{"compound": "Nb3Co2NiSi3", "space_group": "P3m1", "system": "uniaxially strained by +1% along [0001]", "method": "DFT-PBEsol", "electronic DOS in a window of about ±0.2 eV centered on the Fermi energy [states/eV per atom]": 0.448, "E_strain [meV per atom]": 0.578, "longitudinal stress in uniaxial tension (+) or compression (−) [GPa]": 1.705}
{"compound": "AuRhS2", "space_group": "P2/c", "method": "DFT-PBEsol", "frequency of the lowest Γ-point optical mode (negative values denote imaginary frequencies) [cm⁻¹]": 57.32}